DFT results

CsCl-type cesium bromide, -1.6% (110) biaxial strain | PBEsol | volume per atom 37.5 Å³/atom
YAuSnS$_{3}$ (space group #63), +1.5% biaxial (001) strain at constant perpendicular cell length | PET-MAD-S 1.6+D3(BJ) (machine-learned potential) | E$_{strain}$ 3.416 meV/atom | average in-plane normal stress (+ tensile, − compressive) 1.461 GPa